{"compound": "VSi2", "space_group": "P6222", "system": "interstitial C next to a vacancy of V, in a hole beside the vacant site", "method": "r2SCAN meta-GGA", "remark": "not checked against measurements", "formation energy relative to that of off-center C on V's site [eV]": -0.94, "formation energy relative to the most stable C site in the extreme V-rich limit, where a native defect has zero formation energy [eV]": 2.86, "formation energy relative to the most stable C site in the extreme Si-rich limit, where a native defect has zero formation energy [eV]": 0.00, "formation energy relative to the most stable C site, at the midpoint of the chemical potential range [eV]": 0.84}